When a freestanding Hf0.5Zr0.5O2 membrane with (-101) faces and 8 cation layers, derived from the monoclinic P21/c polymorph (Hf and Zr in alternate planes, at -1.5% biaxial strain, bare) is calculated with r2SCAN+rVV10 (remark: not checked against measurements), the E_surf (mean of both faces, relative to the equally strained crystal) is 1.76 J m-2, the total energy minus that of the strain-free bulk P21/c structure is 483.5 meV per cation, the E_bulk(parent crystal, same strain) − E_bulk(monoclinic P21/c, unstrained) is 17.9 meV per cation and the abs(E_vac(top face) − E_vac(bottom face)) is 0.00 eV.
When a freestanding HfO2 membrane with (011) faces and 8 cation layers, derived from the monoclinic P21/c polymorph (with 3 HF taken up on each face per 37 Å² cell) is calculated with r2SCAN on r2SCAN+rVV10 geometries (remark: not checked against measurements), the E_surf (mean of both faces, relative to the crystal and free HF at 0 K) is -0.96 J m-2, the E − E_ref (ref.: bulk monoclinic P21/c with isolated HF at 0 K) is -278.7 meV per cation and the [E(slab + n HF) − E(bare slab) − n E(HF)]/n is -2.102 eV.
When a free-standing (010) film of 6 cation layers cut from monoclinic (P21/c) ZrO2 (with 3 H2O taken up on each face per 27 Å² cell) is calculated with PBEsol on r2SCAN+rVV10 geometries (remark: the same calculation in r2SCAN+rVV10 missed its lab check), the E_surf (mean of both faces, relative to the crystal and free H2O at 0 K) is -0.60 J m-2 and the [E(slab + n H2O) − E(bare slab) − n E(H2O)]/n is -1.076 eV.